PET-MAD-S 1.6 (machine-learned potential) gives Ge3SnS2Se2 (Cmmm) a G_Hill of 34.09 GPa, a Young's modulus (Voigt–Reuss–Hill average) of 85.08 GPa, a Poisson's ratio (Hill) of 0.248, a longitudinal wave speed c_L in a polycrystal of 4.442 km/s, a shear sound speed (polycrystalline) of 2.571 km/s and a θ_D^el of 301.0 K.